Simulation summary

Crystal; Symmetry; Theory; net magnetic moment μ [μ_B/atom]
tetragonal Yb4SiTe2; No. 122; DFT (r2SCAN); 0.00